According to scalar-relativistic MP2, an isolated pair of neutral Al and Sb atoms (lowest electronic state found, head-on collision, by centre-of-mass energy) (remark: not checked against measurements; the basis may hold a barely bound electron too tightly) has a r$_{min}$ at 3000 eV of 0.3648 Å.
According to scalar-relativistic MP2, an isolated pair of neutral La and Os atoms (lowest electronic state found, head-on collision, by centre-of-mass energy) (remark: not checked against measurements; lacks spin-orbit coupling, which matters here; far from CCSD(T), as second order isn't enough) has a r$_{min}$ at 1 eV of 1.706 Å, a r$_{min}$ at 3 eV of 1.674 Å, a r$_{min}$ at 10 eV of 1.589 Å and a r$_{min}$ at 30 eV of 1.446 Å.
At the scalar-relativistic ωB97M-V level, an isolated pair of neutral Mo and Ag atoms (lowest electronic state found, head-on collision, by centre-of-mass energy) (remark: not checked against measurements) shows a r$_{min}$ at 1 eV of 2.083 Å, a r$_{min}$ at 3 eV of 1.945 Å, a r$_{min}$ at 10 eV of 1.709 Å, a r$_{min}$ at 30 eV of 1.448 Å, a r$_{min}$ at 100 eV of 1.159 Å and a r$_{min}$ at 300 eV of 0.922 Å.
At the scalar-relativistic CCSD(T) level, an isolated pair of neutral Be and Ta atoms (lowest electronic state found, head-on collision, by centre-of-mass energy) (remark: not checked against measurements; lacks spin-orbit coupling, which matters here) shows a r$_{min}$ at 1 eV of 1.849 Å, a r$_{min}$ at 3 eV of 1.616 Å, a r$_{min}$ at 10 eV of 1.312 Å, a r$_{min}$ at 30 eV of 1.044 Å and a r$_{min}$ at 100 eV of 0.792 Å.
At the scalar-relativistic PBE0 level, an isolated pair of neutral B and Se atoms (lowest electronic state found, head-on collision, by centre-of-mass energy) (remark: not checked against measurements) shows a r$_{min}$ at 1000 eV of 0.3524 Å and a r$_{min}$ at 3000 eV of 0.2111 Å.
At the scalar-relativistic CCSD(T) level, an isolated neutral Rb–Sr atom pair (lowest state identified, atoms colliding head-on, vs. initial relative kinetic energy) (remark: not checked against measurements) shows a r$_{min}$ at 1 eV of 3.105 Å, a r$_{min}$ at 3 eV of 2.506 Å, a r$_{min}$ at 10 eV of 1.966 Å, a r$_{min}$ at 30 eV of 1.580 Å, a r$_{min}$ at 100 eV of 1.207 Å and a r$_{min}$ at 300 eV of 0.901 Å.
At the scalar-relativistic MP2 level, an isolated neutral Sc–Te atom pair (lowest state identified, atoms colliding head-on, vs. initial relative kinetic energy) (remark: not checked against measurements) shows a r$_{min}$ at 1000 eV of 0.609 Å and a r$_{min}$ at 3000 eV of 0.4202 Å.
At the scalar-relativistic LDA level, an isolated pair of neutral Be and Au atoms (lowest electronic state found, head-on collision, by centre-of-mass energy) (remark: not checked against measurements) shows a r$_{min}$ at 1000 eV of 0.3964 Å and a r$_{min}$ at 3000 eV of 0.2539 Å.
According to scalar-relativistic LDA, an isolated neutral Mg–Br atom pair (lowest state identified, atoms colliding head-on, vs. initial relative kinetic energy) (remark: not checked against measurements) has a r$_{min}$ at 1 eV of 1.732 Å, a r$_{min}$ at 3 eV of 1.653 Å, a r$_{min}$ at 10 eV of 1.479 Å, a r$_{min}$ at 30 eV of 1.236 Å, a r$_{min}$ at 100 eV of 0.926 Å and a r$_{min}$ at 1000 eV of 0.4736 Å.
At the scalar-relativistic MP2 level, an isolated pair of neutral Na and Ba atoms (lowest electronic state found, head-on collision, by centre-of-mass energy) (remark: not checked against measurements) shows a r$_{min}$ at 1 eV of 2.814 Å, a r$_{min}$ at 10 eV of 1.766 Å, a r$_{min}$ at 30 eV of 1.397 Å, a r$_{min}$ at 100 eV of 1.026 Å, a r$_{min}$ at 300 eV of 0.771 Å and a r$_{min}$ at 1000 eV of 0.527 Å.
According to scalar-relativistic MP2, an isolated neutral Ar–Re atom pair (lowest state identified, atoms colliding head-on, vs. initial relative kinetic energy) (remark: not checked against measurements; lacks spin-orbit coupling, which matters here) has a r$_{min}$ at 1 eV of 2.441 Å, a r$_{min}$ at 3 eV of 2.035 Å, a r$_{min}$ at 10 eV of 1.668 Å, a r$_{min}$ at 30 eV of 1.373 Å and a r$_{min}$ at 100 eV of 1.077 Å.
According to scalar-relativistic CCSD(T), an isolated pair of neutral N and Na atoms (lowest electronic state found, head-on collision, by centre-of-mass energy) (remark: not checked against measurements) has a r$_{min}$ at 1 eV of 1.633 Å, a r$_{min}$ at 3 eV of 1.483 Å, a r$_{min}$ at 10 eV of 1.194 Å, a r$_{min}$ at 30 eV of 0.897 Å, a r$_{min}$ at 100 eV of 0.640 Å and a r$_{min}$ at 300 eV of 0.4519 Å.